ordered In₀.₅Al₀.₅P in P4̄m2, No. 115, Nb_In
functional: r2SCAN with HSE06 band edges
remark: a charge may not be stable
maximum stable charge state: 2 e
minimum stable charge q_min: -1 e

zincblende CdTe in F4̄3m, No. 216, Ni_Cd
functional: HSE06
remark: this method missed its lab check
maximum stable charge state: 0.00 e
minimum stable charge q_min: -1 e

ordered Mg₀.₁₂₅Zn₀.₈₇₅Se in F4̄3m, No. 216, Cr_Zn, chemically ordered alloy, 4b site, 4 Se neighbors, mean bond length 2.47 Å
functional: r2SCAN with HSE06 band edges
remark: a charge may not be stable; this method missed its lab check
maximum stable charge state: 2 e

ordered Mg₀.₂₅Zn₀.₇₅Se in P4̄3m, No. 215, Sc_Zn, chemically ordered alloy
functional: DD-RSH-CAM
remark: a further charge may be stable; this method missed its lab check
maximum stable charge state: 1 e
minimum stable charge q_min: 0.00 e

wurtzite GaN, Mg_Ga
functional: DD-RSH-CAM
remark: a charge may not be stable; a further charge may be stable; this method missed its lab check
maximum stable charge state: 1 e

ordered AlSb₀.₁₂₅As₀.₈₇₅ in F4̄3m, No. 216, Fe_Al, ordered-alloy host, Wyckoff position 16e, coordinated by 3 As and 1 Sb (mean bond length 2.49 Å)
functional: HSE06
remark: a further charge may be stable; this method missed its lab check
maximum stable charge state: 0.00 e
minimum stable charge q_min: -1 e

ordered AlSb₀.₇₅As₀.₂₅ in P4̄3m, No. 215, Pb_Al, chemically ordered alloy
functional: DD-RSH-CAM
remark: this method missed its lab check
maximum stable charge state: 1 e
minimum stable charge q_min: -1 e

clausthalite (PbSe), Na_Pb
functional: HSE06
remark: this method missed its lab check
maximum stable charge state: 0.00 e
minimum stable charge q_min: -1 e

ordered AlSb₀.₅As₀.₅ in P4̄m2, No. 115, H_As, chemically ordered alloy
functional: DD-RSH-CAM
remark: a lower state may be missing; a further charge may be stable
maximum stable charge state: 2 e

luzonite-type Ga₀.₇₅Al₀.₂₅As, Na_Al, chemically ordered alloy
functional: r2SCAN with HSE06 band edges
maximum stable charge state: 0.00 e
minimum stable charge q_min: -2 e

ordered GeSe₀.₂₅S₀.₇₅ in P1̄, No. 2, P_Ge, ordered alloy, 2i site coordinated by 2 S and 1 Se, mean distance 2.47 Å
functional: r2SCAN+rVV10 with HSE06 band edges
remark: this method missed its lab check
maximum stable charge state: 1 e
minimum stable charge q_min: -1 e

HfSiO₄ in I4₁/amd, No. 141, Pb_Hf
functional: r2SCAN with HSE06 band edges
maximum stable charge state: 0.00 e
minimum stable charge q_min: -2 e

Mg3CdTe4 in P-43m, P on Te's site, an ordered alloy
functional: HSE06
remark: not checked against measurements
maximum stable charge state: 1 e
minimum stable charge q_min: -1 e

sphalerite (ZnS), Pt_Zn
functional: HSE06
maximum stable charge state: 1 e
minimum stable charge q_min: -2 e

tetragonal perovskite BaTiO₃, La_Ti
functional: DD-RSH-CAM
remark: the perfect host is probably unstable at 0 K; this method missed its lab check
maximum stable charge state: 1 e

tetragonal PbTiO₃, Pt_Pb
functional: r2SCAN with HSE06 band edges
remark: a further charge may be stable; a charge may not be stable
maximum stable charge state: 2 e